formula; space group; functional; remark; result
BaMgBiF; P4/nmm; r2SCAN and r2SCAN+rVV10; -; "ion-clamped dielectric constant 7.17; ionic dielectric constant 7.59; index of refraction (n) 2.68; birefringence Δn 0.468; electronic zero-frequency reflectivity R(0) 0.208; electronic contribution to the polarizability 17.0 Å³ per formula unit"
Br2H6MgN2; Pnma, orthorhombic; r2SCAN+rVV10; without LO-TO splitting; highest-frequency Γ mode without LO–TO splitting 3520 1/cm